the gas-phase dissociative electron attachment e⁻ + GeMe2Et → GeMeEt + CH3⁻ was studied in ωB97M-V//ωB97X-D3(BJ) (remark: not checked against measurements), where its thermodynamic threshold (T = 0 K) equals 1.96 eV.
Within r2SCAN + harmonic transition-state theory, a regular O atom near the interface of amorphous HfO2 on amorphous In3GaZn2O8 (3.4 Å into the amorphous HfO2 from interface 1, total charge +1, reaction: among the atoms of O-H, a step that breaks O-H and forms Zn-O and O-H) (remark: one path at one site in one model; a more direct path may be much lower; may include a change elsewhere in the stack; only H's modes are counted; no tunnelling; not checked against measurements) is found to have a hydrogen-to-deuterium isotope effect on the forward reaction rate at 125 °C of 3.7, a hydrogen-to-deuterium isotope effect on the forward reaction rate at 400 °C of 2.3, a H/D KIE for the reverse step at 125 °C of 3.9 and a H/D KIE for the reverse step at 400 °C of 2.5.
Within RPBE//r2SCAN+rVV10, the reaction Ge2H6(g) → GeH3* + GeH3* (dissociative adsorption; the two halves go to facing atoms of two dimer rows) at whichever two nearby dimer atoms give the lowest path (bare Ge and bare Ge) on clean Si(001)-2×1, with its top layer of Ge (2.36 nm² cell) (remark: not checked against measurements) is found to have a binding energy before reaction (negative if bound) of 0.15 eV, a reaction energy relative to the separated reactants of -0.55 eV and a reaction energy for the lowest-energy site found, from separated reactants to product of -1.09 eV.
C at the Σ9 symmetric tilt GB in fcc Ir with boundary plane (221) and tilt axis [1-10] (at interstitial sites, 1.13 atoms nm⁻² of solute) was studied in PBEsol + Landauer transport (remark: the same calculation in r2SCAN missed its lab check on pure metals' clean boundaries; may not be converged), where its ΔRA relative to the clean boundary equals 0.038 fΩ m², its AR equals 0.648 fΩ m², its ⟨R⟩, average electron reflection probability equals 56.1 % and its ballistic Landauer conductance per unit area equals 0.8664 ×10¹⁵ S/m².
Within r2SCAN+rVV10//rev-vdW-DF2, the reaction SiHI3* → SiI3* + H* on Si-terminated C49-TiSi2(021) (axes a < c < b) (remark: the same calculation in rev-vdW-DF2 missed its lab check) is found to have an activation energy from the adsorbed reactant of 0.06 eV and an ETS relative to the gas-phase reactant of -0.49 eV.
Substitutional carbon on the silicon site adjacent to substitutional magnesium on the silicon site (C_Si–Mg_Si) in beta-trisilicon tetranitride (charge -2, C1 symmetry, local vibrational mode: the 2nd highest of 3 found about its light atoms) was studied in r2SCAN (remark: further local modes may be missing), where its angle of the mode eigenvector to the crystallographic c axis at the defect's carbon atom equals 60 degrees.
the gas-phase dissociative electron attachment e⁻ + HfCl4(PMe3) → HfCl3(PMe3)⁻ + Cl was studied in ωB97M-V//ωB97X-D3(BJ) (remark: not checked against measurements; a ground state's spin is unsure), where its thermodynamic threshold (T = 0 K) equals 4.40 eV.
An O atom (bonded to 4 In at 2.11 to 2.30 Å) in amorphous multicomponent oxide with In, Ga and Zn cations in a mole ratio of 3:1:2 (defect-free quenched configuration #5) was studied in r2SCAN with semicore states (remark: such values missed their lab check; a learned potential made the glass), where its ¹⁷O quadrupole coupling C_Q (eQV_zz/h) equals -2.96 MHz.